Computed values

1. Mg2NF (101) (I41/amd)/LaTaO4 (001) (P21/c) interface: r2SCAN+rVV10 with HSE06 band edges valence offset (film less substrate) 2.55 eV, conduction offset (film less substrate) 1.22 eV
2. Sr2Sn (100) (Pnma)/BaSb2O6 (11-20) (P-31m) interface: r2SCAN+rVV10 with HSE06 band edges valence offset (film less substrate) 4.62 eV, conduction offset (film less substrate) 0.282 eV
3. YOF (0001) (R-3m)/Sr2TiO4 (001) (I4/mmm) interface: r2SCAN+rVV10 with HSE06 band edges valence offset (film less substrate) -2.38 eV, conduction offset (film less substrate) 0.746 eV
4. MnTe (10-10) (P63/mmc)/BaSnO3 (100) (Pm-3m) interface: r2SCAN+rVV10 with HSE06 band edges valence offset (film less substrate) 0.798 eV, conduction offset (film less substrate) -0.721 eV